First-principles data

[r2SCAN molecular dynamics] pristine molybdenum (110) surface, one impact of a neutral 25 eV F atom, incident along the normal, on a line that passes 0.87 Å from Mo at the top and 0.84 Å from Mo 2.1 Å below the top, slab at 0 K (remark: not checked against measurements; one trajectory, not a mean): kinetic energy of the reflected fluorine atom = 10.04 eV, energy ratio E1/E0 of the scattered F projectile = 40.1 %, θf (scattered F, from normal) = 61 deg, change in flight direction of the F projectile on reflection = 119 deg